Calculated properties

According to r²SCAN+rVV10//rev-vdW-DF2, surface-bound acetylacetonato ligands on Al-terminated Ni2Al3 (10-11) (1.93 nm² cell, acac: acetylacetonate) (remark: not checked against measurements) has a mean formation energy per adsorbate (3.6 per nm², against CH4(g), H2O(g) and H2(g)) of 3.21 eV.